First-principles data

With harmonic transition-state theory on RPBE//rev-vdW-DF2, we obtain for the reaction Ru(dmpd)2* → Ru(dmpd)* + dmpd* on Ru(0001) precovered with 5.0 H per nm² (1.59 nm² cell, dmpd: 2,4-dimethylpentadienyl) (remark: the barrier may be far too high, as the path may not begin at the reactant's lowest pose; the search may have missed a lower arrangement of the layer; any barrier to entering the layer is left out; DFT didn't follow the whole path; the saddle is mainly another motion than the bond's breaking; may be too fast, as any rise to the separated fragments isn't counted) a log10 of the unblocked reaction probability per gas-surface encounter at 300 °C (no blocking by the layer) of -23.3.